- SrBiFeTiO6 (#146): MS2 (remark: not the ground state; doubtful: it includes the strain energy of another functional's geometry) formation energy from the elements -2.31 eV per atom
- Cu2HgSiS4 (#121): LDA (remark: doubtful: it includes the strain energy of another functional's geometry) formation energy from the elements -0.51 eV per atom
- CdTi2Mo (P4/mmm): RPA@r²SCAN formation energy from the elements -0.10 eV per atom
- Sn3CdS4 (#221): LDA formation energy from the elements -0.50 eV per atom
- Ta2MoTe3S3 (#8): PET-MAD-S 1.6 (machine-learned potential) (remark: doubtful: it includes the strain energy of another functional's geometry) formation energy from the elements -0.73 eV per atom
- half-Heusler NbIrGe: RPA@r²SCAN formation energy from the elements -0.63 eV per atom
- PdFe15 (#221): OFR2 (remark: doubtful: it includes the strain energy of another functional's geometry) formation energy from the elements 0.02 eV per atom
- TlSnGaF6 (#143): LDA formation energy from the elements -2.57 eV per atom
- Hf2VS2Se4 (#8): r²SCAN+D3(BJ) (remark: doubtful: it includes the strain energy of another functional's geometry) formation energy from the elements -1.37 eV per atom
- Mn2CrIr2CuGa2 (#115): MACE-MPA-0 (machine-learned potential) formation energy from the elements -0.24 eV per atom
- ZnInAsTe (R3m): optPBE-vdW formation energy from the elements -0.34 eV per atom
- Hg5CrNi2O8 (#123): GGA-PBEsol (remark: doubtful: it relaxed to a cell whose proportions differ from the given one's by over 8%) formation energy from the elements -0.40 eV per atom
- Ba2PdS (R-3m): MACE-MPA-0 (machine-learned potential) formation energy from the elements -1.19 eV per atom
- Rh4IrPtAl6 (P4/mmm): GGA-PBEsol formation energy from the elements -1.04 eV per atom
- AlSc2InN4 (#10): MACE-MPA-0 (machine-learned potential) formation energy from the elements -1.14 eV per atom
- Sr2PdAg (#123): r²SCAN formation energy from the elements -0.40 eV per atom